1. Mg4Rh7As6 in Im-3m: PBEsol, quasi-harmonic to first order average linear thermal expansion coefficient from 300 to 1000 K calculated with PBEsol 11.5 ppm/K, mean linear thermal expansivity at 300 K calculated with the PBEsol functional 10.8 ppm/K, GGA-PBEsol mean Grüneisen coefficient at 300 K 1.91, PBEsol thermal pressure coefficient at 300 K 4.85 MPa/K
2. MoAsTe in R-3m: r2SCAN+D4 mean atomic volume 22 Å3/atom